Calculated properties

Q: What does derived from diffusion Monte Carlo on cohesion (with LDA's fixed nodes) and from the RPA on formation and cohesion (on r2SCAN's orbitals) give for Ba(C₆H₄O₂N)(NO₃) [P1̄]?
A: The shortfall of the RPA's cohesive energy is 0.26 eV per atom.

Q: What does derived from diffusion Monte Carlo on cohesion (with LDA's fixed nodes) and from the RPA on formation and cohesion (on r2SCAN's orbitals) give for BaSF [Cmce]?
A: The shortfall of the RPA's cohesive energy is 0.15 eV per atom.

Task: estimate the derived from diffusion Monte Carlo on cohesion (with LDA's fixed nodes) and from the RPA on formation and cohesion (on r2SCAN's orbitals) result for SiNF [Pmn2₁].
Answer: shortfall of the RPA's cohesive energy 0.25 eV per atom

Q: What does derived from diffusion Monte Carlo on cohesion (with LDA's fixed nodes) and from the RPA on formation and cohesion (on r2SCAN's orbitals) give for Sr₂Ca₂Sb₂O [I4/mmm]?
A: The shortfall of the RPA's cohesive energy is 0.12 eV per atom.